Computed values

wurtzite OZn, In_Zn-Li_Zn pair, defect charge of 0
functional: r²SCAN
net Bader charge of one zinc atom located 3.8 Å from the centre of the defect: 1.27 e
Zn Bader charge averaged over 2 atoms located 4.2 Å from the center of the defect: 1.27 e
Zn Bader charge averaged over 2 atoms located 4.5 Å from the center of the defect: 1.27 e
net Bader charge of one oxygen atom located 4.5 Å from the centre of the defect: -1.27 e